crystal, space group, system, method, remark, isotropic part of the ⁴⁷Ti hyperfine tensor [MHz]
tetragonal SrTiO3, I4/mcm, "W on Ti's site, charge +1, spin 1/2, about C1 symmetry, nucleus: Ti with 6 O at 1.88 to 2.02 Å, 3.92 Å from the atom with the most spin", DFT-HSE06, "hardly checked against measurements for such a metal; much of the isotropic part may be the PAW potential's error; some of the distortion may be the host's own; the orbital term is left out, and may be large", 4.36